Calculated properties

MoSi$_{2}$ (space group I4/mmm, no. 139) (0.2 at.% excess Si) was studied in RPBE + transition-state theory with r²SCAN vibrations (remark: the same calculation in r2SCAN missed its lab check on diffusion in compounds; a lower path may exist; may not be converged with the cell's size), where its E$_{a}$ of Mo net-transport diffusivity (not tracer) at 300 °C, ⊥ c equals 4.10 eV, its log10 D of Mo (D in cm²/s, net transport, not tracer) at 100 °C, perpendicular to the c axis equals -59.2, its log10 D of Mo (D in cm²/s, net transport, not tracer) at 300 °C, perpendicular to the c axis equals -39.8 and its log10 D of Mo (D in cm²/s, net transport, not tracer) at 400 °C, perpendicular to the c axis equals -34.5.